DFT results

1. Nb2O2(SO4)3 in Pna21, O vacancy, site 4a at 0.12 0.65 0.23: r2SCAN with HSE06 band edges E(2+/+) - E$_{VBM}$ 2.59 eV, E$_{CBM}$ - E(2+/+) 2.16 eV, E(+/0) - E$_{VBM}$ 3.63 eV, E$_{CBM}$ - E(+/0) 1.12 eV
2. tetragonal AgCuIn$_{2}$S$_{4}$ in No. 121, Ag vacancy: r2SCAN with HSE06 band edges E(0/-) - E$_{VBM}$ 0.08 eV, E$_{CBM}$ - E(0/-) 1.00 eV